Simulation summary

At the HISS level, Y on Zr's site in monoclinic ZrO2 in P21/c (net spin 2 μB at charge +1 and 1 μB at charge 0, in a metastable form at charge +1) (remark: the same atoms are lower as another defect; the host itself traps this carrier about as well; this method missed its lab check) shows an E(+/0) - E_VBM of 0.75 eV and an E_CBM - E(+/0) of 5.39 eV.